DFT results

When niobium-site chromium in Cu3Nb2Si (P63/mmc, No. 194) (1 out of 12) is calculated with PBEsol, the DOS near EF (about ±0.4 eV) is 0.870 states/eV per atom, the spin polarisation in the vicinity of the Fermi level is -8.17 %, the total magnetization of the cell is 2.089 μ_B and the maximum local spin moment is 2.374 μ_B.
When FeNi3Pt4 (I4/mmm, No. 139) is calculated with PBEsol, the DOS near EF (about ±0.4 eV) is 1.173 states/eV per atom, the spin polarisation in the vicinity of the Fermi level is -31.04 % and the maximum local spin moment is 3.111 μ_B.
We ran GFN1-xTB (tight binding) on a neutral Ge vacancy (site 1 of 5) in Ge5Si7C4 (P1) (32-atom cell) and found that its DOS near EF (about ±0.4 eV) is 0.213 states/eV per atom.
We ran TASK on lanthanum-site zirconium (next to 4 Ag, 6 La and 4 Mg) in AgLa3Mg2 (C2/m, No. 12) (1 out of 12) and found that its DOS near EF (about ±0.4 eV) is 0.829 states/eV per atom.
When Zr4SnSe5Te5 (P3m1) is calculated with rVV10, the DOS near EF (about ±0.4 eV) is 0.335 states/eV per atom.
When calcium-site magnesium in Ca2In9La (P4/mmm, No. 123) (1 out of 4) is calculated with r2SCAN, the DOS near EF (about ±0.4 eV) is 0.459 states/eV per atom.
We ran PBEsol on CaAl3Ge (P1) and found that its DOS near EF (about ±0.4 eV) is 0.418 states/eV per atom.
We ran rVV10 on AuNiY (P21/c, No. 14) and found that its DOS near EF (about ±0.4 eV) is 0.671 states/eV per atom.
When platinum-site palladium (4-fold site) in IrLa2Pt3Si4 (P-4m2, No. 115) (1 out of 12) is calculated with PBEsol, the DOS near EF (about ±0.4 eV) is 0.490 states/eV per atom.
We ran HSE06 on selenium-site iodine (6-fold site) in Sc6Se8Y (I4/mmm, No. 139) (1 out of 16) and found that its DOS near EF (about ±0.4 eV) is 0.267 states/eV per atom.
When Mn substituting for Mo (14-fold site) in Nb4Mo3Rh (Pmmm) (1 in 12) is calculated with r2SCAN, the DOS near EF (about ±0.4 eV) is 0.625 states/eV per atom.
When tin-site gallium in InSbSn (P3m1, No. 156) (dopant: Ga, 11.1%) is calculated with HSEsol, the DOS near EF (about ±0.4 eV) is 0.360 states/eV per atom.
When In3Te4 (R-3m) is calculated with SOGGA, the DOS near EF (about ±0.4 eV) is 0.268 states/eV per atom.
We ran r2SCAN+SOC on Hf3Nb3Pd4Al6 (Amm2) and found that its DOS near EF (about ±0.4 eV) is 0.538 states/eV per atom.
We ran r2SCAN+SOC on yttrium-site lanthanum in MgSc4Y (P4/mmm, No. 123) (1 out of 4) and found that its DOS near EF (about ±0.4 eV) is 1.489 states/eV per atom.
We ran r2SCAN+SOC on a neutral Ag vacancy (site 3 of 3) in Au4Ag3Bi (Pmma) (32-atom cell) (remark: doubtful) and found that its DOS near EF (about ±0.4 eV) is 0.281 states/eV per atom.
We ran PBEsol on F substituting for C (site 1 of 2) in Nb4WC2N3 (P3m1) (1 in 8) and found that its DOS near EF (about ±0.4 eV) is 0.269 states/eV per atom.
We ran HSEsol on tantalum-site niobium (site 2 of 3) in Li2N5Ta3 (C2/m, No. 12) (dopant: Nb, 8.33%) and found that its DOS near EF (about ±0.4 eV) is 0.091 states/eV per atom.
When a neutral germanium vacancy in Ge3La4 (I-43d, No. 220) (calculated in a cell of 28 atoms) is calculated with rSCAN (remark: doubtful), the DOS near EF (about ±0.4 eV) is 0.705 states/eV per atom.
When titanium-site nickel in cubic titanium trialuminide (dopant: Ni, 25%) is calculated with LDA, the DOS near EF (about ±0.4 eV) is 0.448 states/eV per atom.
We ran HSE06 on Mg substituting for Si in fluorite-type CoSi2 (Fm-3m) (1 in 16) and found that its DOS near EF (about ±0.4 eV) is 0.299 states/eV per atom.
When Sn substituting for In in Pd4In3 (R-3) (1 in 12) is calculated with LDA, the DOS near EF (about ±0.4 eV) is 0.352 states/eV per atom.
When BiC3Ti4 (R-3m, No. 166) is calculated with PBEsol (remark: doubtful: the average over energy may be far from the value at the Fermi level itself, and can even change the other way), the DOS near EF (about ±0.4 eV) is 0.557 states/eV per atom.
We ran HSE06 on neutral antisite indium on the tin sublattice in In5SnY2 (Pbam, No. 55) (calculated in a cell of 32 atoms) and found that its DOS near EF (about ±0.4 eV) is 0.359 states/eV per atom.